Simulation summary

| Compound | Case | Theory | Remark | Result |
|---|---|---|---|---|
| the gas-phase reaction Ir(C5Me5)(CO)2 → Ir(CO)2 + C5Me5 | - | ωB97M(2)//PBE0-D3(BJ) | not checked against measurements; far from the other functionals; spin-orbit coupling is treated only roughly | bond dissociation enthalpy (BDE) at 298 K 433.4 kJ/mol |
| gas-phase reaction VCl3(hmds) → VCl3 + hmds | hmds: bis(trimethylsilyl)amido | PBE0-D3(BJ) | not checked against measurements | bond dissociation enthalpy (BDE) at 298 K 304.6 kJ/mol; molar reaction entropy Δ_rS_m at 298 K and 1 bar 217 J/(mol K) |
| the gas-phase reaction GaHBr2 → GaBr2 + H | - | PBE0-D3(BJ) | not checked against measurements | bond dissociation enthalpy (BDE) at 298 K 300.0 kJ/mol; molar reaction entropy Δ_rS_m at 298 K and 1 bar 117 J/(mol K) |
| gas-phase reaction HfF4(NH3) → HfF4 + NH3 | - | ωB97M(2)//PBE0-D3(BJ) | not checked against measurements | bond dissociation enthalpy (BDE) at 298 K 100.8 kJ/mol |
| gas-phase reaction WF2Cl4 → WF2Cl3 + Cl | - | CCSD(T)//PBE0-D3(BJ) | - | bond dissociation enthalpy (BDE) at 298 K 225.9 kJ/mol |
| the gas-phase reaction BMe2(OSiH3) → BMe2 + OSiH3 | - | r²SCAN-D4//PBE0-D3(BJ) | not checked against measurements | bond dissociation enthalpy (BDE) at 298 K 589.3 kJ/mol |
| gas-phase reaction Cr(CO)5(py) → Cr(CO)4(py) + CO | py: pyridine | ωB97M-V//PBE0-D3(BJ) | this method missed its lab check | bond dissociation enthalpy (BDE) at 298 K 143.1 kJ/mol; reaction free energy at 298 K and 1 bar 91 kJ/mol; reaction free energy at 500 K and 1 bar 55 kJ/mol; reaction free energy at 700 K and 1 bar 20 kJ/mol |
| gas-phase reaction AlMe2(NMe2) → AlMe2 + NMe2 | - | CCSD(T)//PBE0-D3(BJ) | not checked against measurements | bond dissociation enthalpy (BDE) at 298 K 404.0 kJ/mol |
| the gas-phase reaction Ga(allyl) → Ga + allyl | - | ωB97M-V//PBE0-D3(BJ) | not checked against measurements | bond dissociation enthalpy (BDE) at 298 K 219.1 kJ/mol; reaction free energy at 298 K and 1 bar 184 kJ/mol; reaction free energy at 500 K and 1 bar 159 kJ/mol; reaction free energy at 700 K and 1 bar 134 kJ/mol |
| gas-phase reaction Ir(hfac)(CO)2 → Ir(CO)2 + hfac | hfac: hexafluoroacetylacetonato | ωB97M-V//PBE0-D3(BJ) | not checked against measurements; spin-orbit coupling is treated only roughly | bond dissociation enthalpy (BDE) at 298 K 434.6 kJ/mol; reaction free energy at 298 K and 1 bar 371 kJ/mol; reaction free energy at 500 K and 1 bar 326 kJ/mol; reaction free energy at 700 K and 1 bar 282 kJ/mol |
| gas-phase reaction Si(CF3)4 → Si(CF3)3 + CF3 | - | CCSD(T)//PBE0-D3(BJ) | - | bond dissociation enthalpy (BDE) at 298 K 345.8 kJ/mol |
| gas-phase reaction Mo(Me-amd)3 → Mo(Me-amd)2 + Me-amd | Me-amd: N,N'-dimethylacetamidinato | ωB97M(2)//PBE0-D3(BJ) | not checked against measurements | bond dissociation enthalpy (BDE) at 298 K 354.9 kJ/mol |
| gas-phase reaction AlMeF2 → AlF2 + Me | - | CCSD(T)//PBE0-D3(BJ) | not checked against measurements | bond dissociation enthalpy (BDE) at 298 K 353.9 kJ/mol |
| gas-phase reaction GeH2F2 → GeH2F + F | - | r²SCAN-D4//PBE0-D3(BJ) | - | bond dissociation enthalpy (BDE) at 298 K 531.2 kJ/mol |
| gas-phase reaction GeCl4(OMe2) → GeCl4 + Me2O | - | PBE0-D3(BJ) | not checked against measurements; a ligand is only loosely held | bond dissociation enthalpy (BDE) at 298 K 12.5 kJ/mol; molar reaction entropy Δ_rS_m at 298 K and 1 bar 126 J/(mol K) |
| the gas-phase reaction P(OiPr)3 → P(OiPr)2 + OiPr | - | CCSD(T)//PBE0-D3(BJ) | not checked against measurements | bond dissociation enthalpy (BDE) at 298 K 399.7 kJ/mol |
| gas-phase reaction RhCp(chd) → Rh(chd) + Cp | chd: 1,3-cyclohexadiene | ωB97M-V//PBE0-D3(BJ) | not checked against measurements; unsure, as CCSD(T) disagrees; a structure keeps a stray imaginary mode | bond dissociation enthalpy (BDE) at 298 K 435.7 kJ/mol; reaction free energy at 298 K and 1 bar 371 kJ/mol; reaction free energy at 500 K and 1 bar 327 kJ/mol; reaction free energy at 700 K and 1 bar 284 kJ/mol |
| gas-phase reaction Y(vinyl)Cl2 → YCl2 + vinyl | - | ωB97M(2)//PBE0-D3(BJ) | not checked against measurements | bond dissociation enthalpy (BDE) at 298 K 339.5 kJ/mol |
| gas-phase reaction Ti(NMe2)3(SH) → Ti(NMe2)3 + SH | - | ωB97M-V//PBE0-D3(BJ) | not checked against measurements; unsure, as CCSD(T) disagrees | bond dissociation enthalpy (BDE) at 298 K 344.2 kJ/mol; reaction free energy at 298 K and 1 bar 300 kJ/mol; reaction free energy at 500 K and 1 bar 271 kJ/mol; reaction free energy at 700 K and 1 bar 241 kJ/mol |
| gas-phase reaction CuCp(C2Me2) → CuCp + butyne | C2Me2: 2-butyne, butyne: 2-butyne | PBE0-D3(BJ) | this method missed its lab check | bond dissociation enthalpy (BDE) at 298 K 170.7 kJ/mol; molar reaction entropy Δ_rS_m at 298 K and 1 bar 133 J/(mol K) |
| gas-phase reaction SnH3Br → SnH3 + Br | - | CCSD(T)//PBE0-D3(BJ) | - | bond dissociation enthalpy (BDE) at 298 K 331.2 kJ/mol |
| gas-phase reaction Ni(CO)3(NH3) → Ni(CO)3 + NH3 | - | CCSD(T)//PBE0-D3(BJ) | the program warned about an electronic state | bond dissociation enthalpy (BDE) at 298 K 74.4 kJ/mol |
| gas-phase reaction GeH3(OiPr) → GeH3 + OiPr | - | r²SCAN-D4//PBE0-D3(BJ) | not checked against measurements | bond dissociation enthalpy (BDE) at 298 K 341.0 kJ/mol |
| gas-phase reaction HfF4(NMe3) → HfF4 + NMe3 | - | PBE0-D3(BJ) | not checked against measurements | bond dissociation enthalpy (BDE) at 298 K 107.1 kJ/mol; molar reaction entropy Δ_rS_m at 298 K and 1 bar 162 J/(mol K) |
| gas-phase reaction YCl2(NHtBu) → YCl2 + NHtBu | - | ωB97M-V//PBE0-D3(BJ) | not checked against measurements | bond dissociation enthalpy (BDE) at 298 K 402.8 kJ/mol; reaction free energy at 298 K and 1 bar 349 kJ/mol; reaction free energy at 500 K and 1 bar 310 kJ/mol; reaction free energy at 700 K and 1 bar 270 kJ/mol |
| gas-phase reaction SiI(NMe2)3 → SiI(NMe2)2 + NMe2 | - | ωB97M-V//PBE0-D3(BJ) | not checked against measurements | bond dissociation enthalpy (BDE) at 298 K 404.7 kJ/mol; reaction free energy at 298 K and 1 bar 344 kJ/mol; reaction free energy at 500 K and 1 bar 301 kJ/mol; reaction free energy at 700 K and 1 bar 260 kJ/mol |
| gas-phase reaction Li(guan) → Li + guan | guan: N,N'-diisopropyl-2-dimethylamidoguanidinato | r²SCAN-D4//PBE0-D3(BJ) | not checked against measurements | bond dissociation enthalpy (BDE) at 298 K 339.6 kJ/mol |
| the gas-phase reaction Zr(NMe2)3(OiPr) → Zr(NMe2)2(OiPr) + NMe2 | - | ωB97M-V//PBE0-D3(BJ) | not checked against measurements | bond dissociation enthalpy (BDE) at 298 K 366.3 kJ/mol; reaction free energy at 298 K and 1 bar 309 kJ/mol; reaction free energy at 500 K and 1 bar 269 kJ/mol; reaction free energy at 700 K and 1 bar 230 kJ/mol |
| the gas-phase reaction PdBr → Pd + Br | - | PBE0-D3(BJ) | not checked against measurements | bond dissociation enthalpy (BDE) at 298 K 246.4 kJ/mol; molar reaction entropy Δ_rS_m at 298 K and 1 bar 80 J/(mol K) |
| gas-phase reaction HfCp2(OMe)2 → HfCp2(OMe) + OMe | - | ωB97M-V//PBE0-D3(BJ) | not checked against measurements | bond dissociation enthalpy (BDE) at 298 K 414.2 kJ/mol; reaction free energy at 298 K and 1 bar 362 kJ/mol; reaction free energy at 500 K and 1 bar 326 kJ/mol; reaction free energy at 700 K and 1 bar 290 kJ/mol |
| the gas-phase reaction BeEt2 → BeEt + Et | - | CCSD(T)//PBE0-D3(BJ) | not checked against measurements | bond dissociation enthalpy (BDE) at 298 K 359.6 kJ/mol |
| the gas-phase reaction WCl5(NH3) → WCl5 + NH3 | - | r²SCAN-D4//PBE0-D3(BJ) | this method missed its lab check; spin-orbit coupling is treated only roughly | bond dissociation enthalpy (BDE) at 298 K 112.1 kJ/mol |